DFT results

r2SCAN predicts that tetragonal P42/nmc ZrO₂ with Lu substituting 6.25% of the cation sites and charge-compensating vacancies on 1.56% of the O sites (epitaxially strained to the (001) plane of the polar phase at -2% biaxial strain, in its own lowest-energy orientation, single Zr₃₀Lu₂O₆₃ SQS) (remark: the same calculation in r2SCAN+rVV10 missed its lab check) has a ΔE relative to the polar Pca2_1 film of -2.0 meV per formula unit.

LAK ΔSCF on r²SCAN geometries gives an O atom (of a hydroxyl; neighbours Zn at 2.00 Å (which has 4 O), In at 2.16 Å (6 O), In at 2.29 Å (5 O); H at 1.010 Å; 1.01 Å from the defect) at interstitial H (charge -1; as a hydroxyl; nearest metals Zn at 2.5 Å, Zn at 2.6 Å, Zn at 2.6 Å, Ga at 2.7 Å and In at 2.7 Å) in amorphous In-Ga-Zn-O (In:Ga:Zn = 2:1:3) (remark: a learned potential made the glass; it may ionize in a larger cell; metals trap two of the electrons, and in HSE06 such forms are almost never as stable as charge +1; without the cell's charged background, about 0.2 eV higher per unit of positive charge) an O 1s chemical shift in binding energy, referenced to the average of all O sites in the defect-free film of 0.41 eV.

transition-state theory on HSE06-D3(BJ)//r²SCAN+rVV10 predicts that the ligand transfer F* + Al(CH3)3 → CH3* + AlF(CH3)2, which hands CH3 to a top Hf atom (originally bonded to 6 F) on a-HfOF₂ (simulation cell with a 1.39 nm² cross-section parallel to the surface) (remark: r2SCAN+rVV10 missed its lab check on barriers; a higher saddle may lie on the way; one site of one small amorphous model; the barrier may be largely the molecule's release from another site; the products lie above the transition state) has a log10(k/s⁻¹) from the adsorbed state at 150 °C of 5.3, a log10(k/s⁻¹) from the adsorbed state at 250 °C of 6.7 and a log10(k/s⁻¹) from the adsorbed state at 350 °C of 7.6.

r²SCAN ΔSCF on r²SCAN+rVV10 geometries gives an N atom (in C12H33HfN4; bonded to 2 C and Hf; N-C 1.45 to 1.46 Å, N-Hf 2.07 Å; one of 2 alike) of reacted Hf(NEtMe)4 (turned into C12H33HfN4 (with H from the slab, on O)) on bixbyite-phase In₂O₃(111) after hydroxylation, with 3.4 OH/nm² in bridging positions (adsorbed at a surface density of 0.56 × 10¹⁴ per cm²) (remark: its lab check passed, but had no case like this; other products may be lower) a N 1s core-level binding energy (CLBE, from the surface's pre-adsorption vacuum level, aligned to one measured peak) of 402.22 eV.

ωB97X-D3(BJ) predicts that gaseous Al(C2H5)2(CH3S) has a total dipole moment of 1.83 D.

dielectric-dependent r²SCAN hybrid on r²SCAN geometries gives Si-site B impurity at the basal 90° Shockley partial dislocation with C core in hexagonal SiC (space group P6₃mc) (4H polytype, Burgers vector 1/3⟨1-100⟩, line along ⟨11-20⟩, glide plane (0001), core structure: glide set, with the single-period reconstruction, one defect per 12.3 Å of line) (remark: the same calculation in r2SCAN missed its lab check in Si) an E_b to the dislocation (q = -1, E_b > 0 attractive) of 0.55 eV.

r2SCAN gives the O atom (of those within 4 Å) whose 1s level changes most at an O vacancy (charge 0) in amorphous In-Ga-Zn-O (In:Ga:Zn = 1:4:1) (remark: such values missed their lab check; a learned potential made the glass; some sites may ionize in a larger cell; some sites include a lasting rearrangement of the glass) a size of the quadrupole coupling C_Q of ¹⁷O, mean over the 3 sites where it's bonded to 1 In, 1 Ga and 1 Zn of 5.11 MHz.

r2SCAN predicts that a Ga atom (bonded to 4 O; 3.88 Å from the defect) at interstitial H (charge +1; as a hydroxyl; nearest metals In at 2.7 Å, In at 2.7 Å, In at 2.8 Å, Ga at 3.0 Å and Ga at 3.4 Å) in a-InGaO (In:Ga = 1:1) (remark: not checked against measurements; a learned potential made the glass; without the cell's charged background, about 0.2 eV higher per unit of positive charge; with the core hole its sign may differ) has a ΔE_B(Ga 1s, initial state) with respect to the pristine-film Ga average of 0.56 eV and a defect-induced initial-state shift in the Ga 1s binding energy of the same atom of 0.09 eV.

r²SCAN+rVV10 gives the etch step (*O)2SiF2 + HCl(g) → (*O)SiClF2 + *OH (HCl breaking the Si-O back bond; once the site has reacted with 2 HF) on clean α-quartz SiO₂(0001) with siloxane-bridge termination (computational cell spanning 1.44 nm² in the surface plane) a Si-Cl distance at the transition state (a bond that the reaction forms) of 2.43 Å, a O-H distance at the transition state (a bond that the reaction forms) of 1.19 Å, a scissile Cl–H bond length in the transition structure of 1.57 Å, a scissile Si–O bond length in the transition structure of 1.77 Å and a transition-state imaginary frequency ν‡ (lower limit) of 592 1/cm.

HSE06 on r²SCAN geometries gives a Ga atom (bonded to 5 O at 1.90 to 1.97 Å) in a-GaZnO (Ga:Zn = 5:1) (quenched sample no. 3, free of defects) (remark: such values missed their lab check; a learned potential made the glass) a ⁷¹Ga NMR quadrupolar coupling parameter C_Q of 18.5 MHz.

r2SCAN gives an O atom (bonded to 3 Ga and 1 Zn; to 1 In and 3 Ga without the defect; 2.65 Å from the defect) at interstitial H (charge -1; as H on metal; nearest metals Ga at 1.6 Å, In at 1.9 Å, Ga at 2.9 Å, In at 3.3 Å and Ga at 3.4 Å) in amorphous In-Ga-Zn-O (In:Ga:Zn = 2:3:1) (remark: not checked against measurements; a learned potential made the glass; usually not the lowest form at this charge; includes a lasting rearrangement of the glass; without the cell's charged background, about 0.2 eV higher per unit of positive charge; with the core hole its sign may differ) a ΔE_B(O 1s, initial state) with respect to the pristine-film O average of 0.04 eV and a defect-induced initial-state shift in the O 1s binding energy of the same atom of 0.15 eV.

HSE06 + one-dimensional multiphonon theory predicts that a complex of chromium at an interstitial site and a carbon substitutional in Si-I (spin magnetic moments of 5 and 4 μB in charge states +1 and 0, respectively, metastable in charge state +1) (remark: the pair isn't bound at some charges; the carrier changes its orbital on the way; from an extrapolated curve; near or past the s-wave limit, so it only shows fast capture; such values missed their lab check badly, and real capture can be far faster) has a direct MPE electron capture cross section at 300 K (initial charge +1) of 6.8e-14 cm², a direct MPE electron capture cross section at 150 K (initial charge +1) of 6.9e-14 cm², a direct MPE electron capture cross section at 450 K (initial charge +1) of 5.4e-14 cm², an electron capture coefficient C_n at 300 K by direct multiphonon capture, initial charge state +1 of 1.4e-06 cm³/s and a thermal activation energy of σ_n near 300 K, electron capture at q = +1 of -0.01 eV.

r²SCAN+rVV10//rev-vdW-DF2 gives SiO adsorbed on Si-terminated Mo3Si(110) precovered with 17.7 Si per nm² (1.35 nm² cell) (remark: the same calculation in rev-vdW-DF2 missed its lab check on clean surfaces; the surface itself rearranges; the search may have missed a lower arrangement of the layer) a chemisorption or physisorption energy (negative if bound) of -3.15 eV and a change in E_ads with respect to the pristine surface (positive = less strongly bound) of -0.04 eV.

rev-vdW-DF2 predicts that free-standing 2H-WTe₂ monolayer with an Te interstitial inside the layer (remark: the same atoms are lower as another defect; such values missed their lab check) has a (0/+) thermodynamic transition level above the valence band edge of 0.37 eV, a (0/+) thermodynamic transition level below the conduction band edge of 0.73 eV and a (−/0) thermodynamic transition level below the conduction band edge of -0.04 eV.

HSE06 on r²SCAN geometries gives an O atom (bonded to 3 In at 2.05 to 2.08 Å) in a-InZnO (In:Zn = 2:1) (quenched sample no. 8, free of defects) (remark: such values missed their lab check; a learned potential made the glass) a ¹⁷O QCC (C_Q) of 6.25 MHz.

ωB97X-D3(BJ) gives the gas-phase TS for protolytic formation of Hf(CH₃O)₄ from Hf(CH₃O)₃F and CH₃OH with release of HF (singlet reaction channel) a distance between the Hf and F atoms of the bond being broken of 2.38 Å, a Mayer bond order (MBO) of the Hf–F bond being broken of 0.31, a distance between the H and O atoms of the bond being broken of 1.32 Å, a Mayer bond order (MBO) of the H–O bond being broken of 0.31, a length of the forming Hf–O bond of 2.08 Å and a Mayer bond order of the incipient Hf···O bond of 0.66.